Crystal  Space group  System  Theory  Remark  Result  lab value
FeCo₂PdN  P4/mmm  -  r²SCAN+rVV10  -  electronic density of states near the Fermi level (within about 0.2 eV) 0.562 states/eV per atom; spin polarization near E_F -74.49 %; maximum site-projected spin moment 2.921 Bohr magnetons  -
GdGaO₃  R3̄c  in the GdAlO₃ lattice  HSE06 hybrid DFT  -  computed E_g 6.75 eV  -
TiCuAl  Immm  in the TiAuAl lattice  vdW-DF-cx  -  computed E_g 0.00 eV  -
HfTiNbC₃  I4mm  -  SevenNet-l3i5 (machine-learned potential)  -  lowest zone-centre optic mode frequency (negative when imaginary) 139.9 1/cm  -
ZnGa₃  P6̄m2  in the ZnAl₃ lattice  PET-OMAD-S (machine-learned potential)  without LO-TO splitting  highest phonon wavenumber at q = 0 (without LO–TO splitting) 182 1/cm  -
Lu₂HfIr₃Co₃In₃  Imm2  -  PET-OMat-S (machine-learned potential)  not the ground state  bulk elastic modulus 144 GPa  -
Bi₂S₃  R3̄c  -0.8% axial strain in the [0001] direction  HSE06 hybrid DFT  -  a-axis lattice constant 7.251 Å; c lattice constant 18.38 Å; D_calc 6.120 g/cm3; average nearest-neighbor distance 2.740 Å; minimum first-shell distance around Bi 2.740 Å; longest center-to-vertex distance in the Bi coordination polyhedron 2.901 Å  unstrained Bi2S3 (bismuthinite, Pnma): density = 6.8 g/cm³ (specific gravity of mineral)
Hf2W3Mn  R-3m  on the lattice of Hf2Cr3Mn  AM05  -  electronic density of states near the Fermi level (within about 0.2 eV) 0.621 states/eV per atom  -
HfTaGa  Fmmm  -  WC  -  computed E_g 0.00 eV  -
Ti₅Zn  P4/mmm  -  HSE06 hybrid DFT  doubtful: it includes the strain energy of another functional's geometry  E_f -0.03 eV/atom  -
Hg₇S₂Se₂Te₃  R3m  -  DFT (PBEsol)  without LO-TO splitting  highest phonon wavenumber at q = 0 (without LO–TO splitting) 242 1/cm  -
ordered Cd₀.₅Hg₀.₂₅Zn₀.₂₅Se₀.₂₅S₀.₇₅  Pmm2  -  HSE06 hybrid DFT  -  average distance from S to its 4 nearest neighbors 2.522 Å  -